Simulation summary

Rb2ZnSnTe4 (space group I-42m) by PBEsol+U → me* 0.35 mₑ
Cs2PbF2Br4 (space group #139) by GGA-PBEsol → me* 0.48 mₑ
Pb2HfTiO6 (space group Fm-3m) by MS1 → me* 0.27 mₑ
LiLa2AuO2Te2 (space group P-4m2), on the lattice of LiLa2AuO2Se2 by GGA-PBEsol → me* 0.37 mₑ
AlSbSe (space group #11) by MS2 → me* 0.60 mₑ
H2Ca2O3 (space group #164), +0.8% uniaxial deformation along [11-20] by DFT-LDA → me* 0.50 mₑ
AgAlTe2 (space group I-42d), +3% biaxial strain in the (100) plane, other dimensions held by HSE → me* 0.13 mₑ
YScTl2Se4 (space group P2/m) by GGA-PBEsol → me* 0.71 mₑ
Rb2I3BrF2 (space group #38), Amm2-ordered, unlike-pair fraction 0% by r²SCAN → me* 0.41 mₑ
Ga4Al2P3As3 (space group Pm), +3.6% uniaxial strain along [100] by r2SCAN+D3(BJ) → me* 0.22 mₑ
CuC2N3 (space group Pnma), at 12 GPa by r²SCAN → me* 0.67 mₑ
B2S2O9 (space group #5), 1.5 GPa by MS1 → me* 0.62 mₑ